| crystal | case | method | remark | nuclear quadrupole coupling constant C_Q of ¹⁷O [MHz] | η$_{Q}$ |
|---|---|---|---|---|---|
| a-InGaZnO$_{4}$ (low density, 5.53 g/cc) | O atom (bonded to 2 In and 1 Ga at 1.86 to 2.10 Å) (the lower in coupling of 2 such), pristine structure from quench run 7 | r2SCAN | such values missed their lab check; a learned potential made the glass | 4.69 | 0.39 |